A Si dangling bond (backed by three Si, a centre of the Pb family) with N in place of the Si near the interface of Si2N2O on Si(001) (0.9 Å into the Si from interface 1) was studied in hybrid DFT (HSE06) (remark: one site in one model; not checked against measurements), where its passivation reaction energy (negative if exothermic) exchanging atoms with N2 molecules and Si (Fermi level at mid-gap of Si) equals 0.59 eV.

A Si dangling bond (backed by two Si and one Ge, a centre of the Pb family) with N in place of the Si near the interface of SiO$_{2}$ on Si$_{0.75}$Ge$_{0.25}$(001) pseudomorphic to Si (distance from interface 1 into the Si$_{0.75}$Ge$_{0.25}$: 0.9 Å) was studied in HISS (remark: one site in one model; not checked against measurements), where its passivation reaction energy (negative if exothermic) exchanging atoms with N2 molecules and Si (Fermi level at mid-gap of Si0.75Ge0.25) equals -1.51 eV.

a Si dangling bond (backed by three C) with N in place of the Si near the interface of nitrided SiO2 on the polar faces of 4H-SiC (0.7 Å into the 4H-SiC from interface 1, the Si face, (0001), of 4H-SiC against nitrided SiO2) was studied in HISS (remark: one site in one model; not checked against measurements), where its passivation reaction energy (negative if exothermic) exchanging atoms with N2 molecules and Si (Fermi level at mid-gap of 4H-SiC) equals 3.54 eV.